At the RPBE on rescaled rev-vdW-DF2 geometries level, substitutional W at the Si site 2.6 Å below the Si/Ti-terminated Ti₅Si₃(0001) surface (remark: the same calculation in rev-vdW-DF2 missed its lab check on pure metals; reference state: run without spin, though it may be magnetic) shows a ΔE_seg (this site minus the equivalent site at 5.1 Å depth) of -0.34 eV.
According to PBEsol on r2SCAN geometries, substitutional Au on the Ti site at the maximum of the generalized stacking fault energy (GSFE) curve for 1/3[1̄21̄0] slip on the (101̄0) plane in Ti (P6₃/mmc) (remark: not checked against measurements) has a segregation energy at the site closest to the fault plane (negative = bound) of 0.023 eV and a ΔE_seg (most favorable site near the fault, negative = segregation favored) of -0.203 eV.
According to HSE06 on r2SCAN geometries (VASP), Na in an interstitial site at the coherent twin boundary with (111) twin plane in GaP (F4̄3m) (a rotation twin, charge +1) (remark: not checked against measurements; uncertain by about 0.005 eV from the potential step across the fault) has a minimum segregation energy over sites in the planar fault, for the side of the polar fault on which the defect has the lower energy, negative if bound to the fault of -0.542 eV.
At the RPBE on r2SCAN geometries level, Ta substituting for Re at the I2 intrinsic stacking fault on (0001) in Re (P6₃/mmc) (remark: not checked against measurements) shows a segregation energy at the site closest to the fault plane (negative = bound) of -0.430 eV.
According to BEEF-vdW on rescaled rev-vdW-DF2 geometries, one B-for-Al substitution 2.9 Å deep in NiAl(100) with Al termination (remark: the same calculation in rev-vdW-DF2 missed its lab check on pure metals) has a ΔE_seg (this site minus the equivalent site at 5.7 Å depth) of -0.12 eV.
According to HSE06 on r2SCAN geometries (VASP), substitutional Y solute on the B site at a coherent (111) twin boundary in BAs (F4̄3m) (a rotation twin, charge 0) (remark: not checked against measurements) has a segregation energy at the site closest to the fault plane (negative = bound) of 0.037 eV and a ΔE_seg (most favorable site near the fault, negative = segregation favored) of -0.214 eV.
At the HSE06 on r2SCAN geometries (VASP) level, Sc substituting for Cd at the I2 intrinsic stacking fault on (0001) in CdSe (P6₃mc) (charge +1) (remark: not checked against measurements; uncertain by about 0.01 eV from the potential step across the fault) shows a dopant segregation energy at the site closest to the fault plane, taken from the side of the polar fault with the lower dopant energy, negative values meaning segregation is favored of 0.054 eV and a minimum segregation energy over sites near the planar fault, for the side of the polar fault on which the defect has the lower energy, negative if bound to the fault of 0.016 eV.
According to RPBE on r2SCAN geometries, W substituting for Ru at the unstable stacking fault for [001] slip on the (110) plane of AlRu (Pm3̄m) (remark: not checked against measurements; the straight path's top, though a path that relaxes sideways is lower) has a fault segregation energy on the r2SCAN ground-state site near the fault, not the most stable site in this method, negative means binding of -0.074 eV.
According to RPBE on r2SCAN geometries, F substituting for N at the cation-centred (111) coherent twin boundary in ZrN (Fm3̄m) (remark: not checked against measurements; the reference site may not be converged) has a segregation energy at the site closest to the fault plane (negative = bound) of 0.069 eV and a ΔE_seg (most favorable site near the fault, negative = segregation favored) of 0.015 eV.
According to PBEsol on r2SCAN geometries, In on C's site at the intrinsic stacking fault on (111) in C (Fd-3m) (charge 0, with its carrier, as in a heavily doped crystal) (remark: not checked against measurements) has a segregation energy at the site closest to the fault plane (negative = bound) of -0.958 eV.
At the r2SCAN+rVV10 on rescaled rev-vdW-DF2 geometries level, Ga in place of one Sc atom in the top plane of the Sc-terminated ScSi(010) surface (axes c < a < b) (remark: the same calculation in rev-vdW-DF2 missed its lab check on pure metals; run without spin, though it may be magnetic; reference state: run without spin, though it may be magnetic) shows a ΔE_seg (this site minus the equivalent site at 4.8 Å depth) of -0.98 eV.